Computed values

[HSE06 ΔSCF on r²SCAN+rVV10 geometries] α-cristobalite SiO2(101) with 4.9 single silanols per nm², S atom (in Cl3HSW; bonded to H and W) of the adsorbed product of the step O-WCl4* + H2S → O-WCl3(SH)* + HCl (earlier: WCl5 binds at O-H and loses Cl as HCl), coverage 0.61 per nm² (remark: not checked against measurements; the product may have lower forms): core-level S 2p3/2 binding-energy shift (relative to S bonded to 2 H in gaseous H2S) = -0.99 eV
[harmonic transition-state theory on r²SCAN+rVV10//rev-vdW-DF2] HCHO* dissociation to CH2* and O* on Ir(111) with 1.9 preadsorbed methylcyclopentadienyl groups per nm², periodic surface cell of 1.61 square nanometres (remark: the same calculation in rev-vdW-DF2 missed its lab check on clean surfaces' barriers; any barrier to entering the layer is left out): log10 of the reaction probability per collision from the gas (300 °C, if the layer doesn't block it) = -2.7
[HSE06] monoclinic zirconium oxide, Se_O center, O site type: 3 × Zr at mean 2.09 Å, spin polarization 1 μB at q = +3 and 0 μB at q = +2 (remark: it has rearranged away from the named sites; one charge is never the lowest (negative U); the host also self-traps holes; such energies were too low in their lab check): vertical emission energy if radiative (hole capture at charge +2) = 0.43 eV, vertical photoionization energy (hole release from charge +3) = 2.41 eV
[HSE06 on r²SCAN geometries] amorphous In-Ga-Zn-O (In:Ga:Zn = 1:3:2), O atom (bonded to 1 Ga and 3 Zn; 3.96 Å from the defect) at an O vacancy (charge +2; the missing O was bonded to 2 Ga and 1 Zn; nearest metals Ga at 1.9 Å, Zn at 2.6 Å, Ga at 2.6 Å, Ga at 3.3 Å and Zn at 3.4 Å) (remark: such values missed their lab check; a learned potential made the glass): quadrupole coupling C_Q of ¹⁷O = 3.88 MHz
[RPBE//rev-vdW-DF2] SiN(CH2CH(CH3)(O))(CH3)2/Ni(111) (remark: the same calculation in rev-vdW-DF2 missed its lab check): formation energy (against CH4(g), H2O(g), NH3(g), SiH4(g) and H2(g)) = 5.66 eV
[r2SCAN] near-interfacial H_i defect in an a-La2O3/a-SiO2 stack, d = 3.0 Å from interface 2 into a-La2O3, first shell: 1 La / 1 O (charge +1), 3 La (charge -1) (remark: one site in one model; its depth differs with its charge; the same calculation in HSE06 missed its lab check): transition level above valence band of amorphous La2O3 (+1/-1) = 2.42 eV
[HSE06] SiO2-covered 4H-SiC(1-100), C atom (bonded to 1 C at 1.55 Å and 3 Si at 1.89 to 1.94 Å; bonded to the added C; 1.3 Å into the 4H-SiC from the interface) at C on Si's site (charge -1; spin moment 1 μB; 2.3 Å into the 4H-SiC from the interface) in a stack (remark: one small model of the interface): intrinsic-atomic-orbital (IAO) charge of C (ground state) = -0.81 e
[r2SCAN] clean W(110) surface after addition of 7.1 H/nm², recoil ejection of WH from the surface, WH with its shared ligands kicked outward normal to the surface, its W bonded to 10 surface W and 2 surface H atoms, its H atoms making 2 bonds to surface W, W 1.07 Å under the uppermost atom, 0.85 nm², 0 K: mean Bader charge of the H bonded to it (before the kick) = -0.42 e, mean Bader charge of the W bonded to it (before the kick) = 0.12 e
[r²SCAN molecular dynamics] chlorine-modified reconstructed m-HfO2(001), with O replaced by 2 Cl (2.8 per 100 Å²), recoil ejection of HfCl from the surface, outward normal kick, whole HfCl moiety with shared ligands, anchored by 4 Hf-O, 1 Hf-Cl and 1 Cl-Hf bonds, Hf 3.39 Å below the highest atom, 1.06 nm² cell, 0 K (remark: not checked against measurements): outward kinetic energy left to the HfCl2O once it has escaped (estimated after a recoil of 29.64 eV) = 14.03 eV
[rev-vdW-DF2] the reaction H2* → 2 H* on Si-terminated PtSi(011) (axes b < a < c) precovered with 11.4 F per nm², 1.58 nm² cell (remark: the layer has a lower arrangement that the search missed; the surface itself rearranges; counts from the reactant's rearranged layer; the search may have missed a lower arrangement of the layer; may include a further rebuilding of the surface; the layer is metastable): H-H distance in the transition state (breaking bond) = 1.13 Å, magnitude of the transition state's imaginary frequency (rigid slab) = 573 cm-1, net Bader charge on the adsorbate in the transition state = 0.09 e, zero-point correction to the forward barrier = -0.01 eV
[r²SCAN + T-matrix and Boltzmann transport] rhombohedral ZnInGaO4 (IGZO) [R3m, No. 160], Re_In center, ordered cell, 1 × 10²⁰ defects per cm³, each with charge +1 and 3 unpaired electrons, no phonon scattering by free carriers (remark: this method missed its lab check on dopants that give free carriers; the defect's scattering is probably a little low; leaves out scattering by the defect's spin or reorientation; the real, disordered material conducts heat much less well): mean phonon-defect scattering rate (0.5 THz) = 0.0096 ns⁻¹, mean phonon-defect scattering rate (1 THz) = 0.14 ns⁻¹, mean phonon-defect scattering rate (1.5 THz) = 0.69 ns⁻¹, mean phonon-defect scattering rate (2 THz) = 2.0 ns⁻¹, mean phonon-defect scattering rate (3 THz) = 42 ns⁻¹, mean phonon-defect scattering rate (4 THz) = 23 ns⁻¹
[PBEsol] diffusive transport of aluminum along the Rh(111)/TiN(111) coincidence interface (TiN terminated by N), 16:13 supercell match, relative rotation 13.9°, with the strain (-0.4% and -0.4%) applied to TiN (remark: the same calculation in r2SCAN missed its lab check; an idealized interface): energy of the substitutional Al above the most stable state of Al there = 0.00 eV, energy of the pair of substitutional Al and a vacancy on Rh sites above the most stable state of Al there = 0.49 eV
[HSE06 on r²SCAN geometries] amorphous In-Zn-O with In:Zn = 2:1, O atom (bonded to 3 In and 1 Zn; 3.51 Å from the defect) at an O vacancy (charge 0; the missing O was bonded to 3 In; nearest metals In at 1.7 Å, In at 2.1 Å, In at 3.4 Å, In at 3.6 Å and In at 3.8 Å) (remark: such values missed their lab check; a learned potential made the glass; it may ionize in a larger cell): quadrupole coupling C_Q of ¹⁷O = 1.75 MHz
[r²SCAN+rVV10] bilayer of GaSe-type Ga2SSe (Se-Ga-Ga-S from the bottom) on GaSe with its upper layer shifted 7/12 of the cell's long diagonal from AbbA AccA stacking, sites lettered from the bottom, anions in capitals, strained to a common lattice, AbbA BaaB is at 1/3 (remark: not checked against measurements): energy relative to AbbA BaaB stacking = 10.33 meV per unit cell, interlayer spacing between the facing atomic planes = 3.383 Å, electrostatic potential step (vacuum above minus below) = -221.6 mV
[PBEsol at r²SCAN's lattice] cubic zinc(II) sulfide, N_S center, charge -1, Td symmetry, local vibrational mode: the highest of 2, 3-fold degenerate: harmonic wavenumber (64-site cell, one k-point) = 548 cm-1
[optB86b-vdW on r²SCAN geometries] orthorhombic MoN (molybdenum mononitride) [Pnma, No. 62], tin diffusion via vacancies, on the Mo site, paired with a V_Mo, axes b < c < a (remark: the same calculation in r2SCAN missed its lab check; the perfect host can distort, which makes this less sure; a structure wasn't relaxed in its final electronic state): activation energy of diffusion at a fixed vacancy concentration = 2.01 eV
[LAK ΔSCF on r²SCAN geometries] amorphous In-Ga-Zn-O (In:Ga:Zn = 1:4:1), Ga atom (with a share of the trapped electrons; neighbours O at 1.93, 1.94 and 1.94 Å; nearest metal Ga at 2.42 Å; 5.1 Å from the defect) at an O vacancy holding one H (charge -1; as H on metal; the missing O was bonded to 2 Ga; nearest metals Ga at 1.9 Å, Ga at 2.3 Å, Zn at 2.6 Å, Ga at 2.9 Å and Zn at 3.0 Å) (remark: not checked against measurements; a learned potential made the glass; metals trap two of the electrons, and in HSE06 such forms are almost never as stable as charge +1; without the cell's charged background, about 0.2 eV higher per unit of positive charge): core-level Ga 2p binding-energy shift (relative to its element's mean in the defect-free film) = -0.22 eV
[BEEF-vdW on rev-vdW-DF2 geometries] bare Al(111), ordered monolayer of the phosphonic acid C11H26NO3P (R-PO(OH)2 → RPO3H* + ½ H2, R = 11-aminoundecyl), 4.84 molecules per nm², 1 per cell (remark: this kind of calculation missed its lab check; such changes were mostly too negative; a thicker slab binds a little more weakly): change in work function on coating = -2.13 eV
[rev-vdW-DF2] bare tetragonal SrTiO3(001), TiO2-ended, ordered monolayer of the carboxylic acid C5H10O2 (R-COOH → RCOO* + H*, R = butyl, H* on a surface anion), 3.3 molecules per nm², 1 per cell (remark: this kind of calculation missed its lab check): monolayer thickness (from the uncoated surface's top atom to the molecules', not counting H) = 4.7 Å
[r2SCAN] B transport along the coincidence interface of Mo(110) with TiN(111), Ti-terminated, 14:13 supercell match, relative rotation 0.8°, with the strain (0.2% and -2.7%) applied to TiN (remark: this method missed its lab check; an idealized interface): activation energy including any defect formation (along [-111]) = 2.25 eV, activation energy including any defect formation (along [1-12]) = 2.25 eV, activation energy in the easiest direction minus the bulk's = 0.96 eV, activation energy in the easiest direction minus the bulk's, plus the segregation energy = -0.98 eV
[HSE06 ΔSCF on r²SCAN+rVV10 geometries] Ge(100)-(2×1) with every dimer capped by one OH and one H, the OH groups aligned on one side of the row, surface O atom (bonded to H and Ge, and to Hf of the adsorbate; level with the adsorbate-free surface's top heavy atom; one of 2 alike) beside intact adsorbed HfCl4, surface concentration Γ = 0.78 nm⁻² (remark: its lab check passed, but had no case like this; at best metastable, as a reacted form is lower): core-level O 1s binding energy (from the vacuum level of the adsorbate-free surface, calibrated to one measured line) = 536.81 eV
[r²SCAN+rVV10] β-Si3N4(0001) surface terminated with 6.0 NH2 and 6.0 NH per nm², band of the N-H stretch of hydrogen-bonded NH2 bonded to Si (the higher in wavenumber of 2 such; one mode per cell) at the reacting site after the step N-HfCl(NH2)2* + NH3 → N-Hf(NH2)3* + HCl (earlier: HfCl4 binds at N-H and loses Cl as HCl, then NH3 replaces the grafted group's Cl with NH2, releasing HCl (twice)), slab model with a cell area of 1.5 nm² (remark: not checked against measurements; the product may have lower forms): infrared intensity (per cell, field normal to the surface) = 28 km/mol
[rev-vdW-DF2] SiH2Cl2/IrSi(011) (b < a < c setting, Si-terminated) with 10.2 F/nm² preadsorbed, periodic surface cell of 1.57 square nanometres (remark: this method missed its lab check on clean surfaces; the surface itself rearranges; the layer rearranges into a lower form than its reference; an adsorbed state may be short-lived; it may split as it lands; the layer has a lower arrangement that the search missed; the search may have missed a lower arrangement of the layer; may include a further rebuilding of the surface): adsorption energy (negative if bound) = -0.10 eV
[HSE06] alpha-Al2O3 [R-3c], C on O's site next to Y on Al's site, charge +3, spin 1/2, about C1 symmetry, nucleus: Al with 5 O at 1.83 to 1.99 Å and 1 C at 2.19 Å, 2.19 Å from the atom with the most spin (remark: the isotropic part lacks core polarization): principal ²⁷Al hyperfine value (smallest in size) = 0.95 MHz, principal ²⁷Al hyperfine value (middle in size) = 1.23 MHz, principal ²⁷Al hyperfine value (largest in size) = 15.9 MHz